GGA-PBEsol run on Li2MnF5 (C2/c), neutral F vacancy (next to 2 Li and 2 Mn), 32-atom cell, from the pure elements finished: E_form = 4.18 eV
DFT-LDA run on MnFe2Ni3 (P4/nmm), (100) surface, 3.5 Å film (remark: doubtful: it includes the strain energy of another functional's geometry) finished: surface energy σ = 3.14 J/m²